GdLu$_3$S$_6$ in R3, No. 146 by DFT-PBE → E$_f$ -2.0 eV per atom
CaAlIrO$_5$ in C2/c, No. 15 by DFT-r2SCAN → E$_f$ -2.2 eV per atom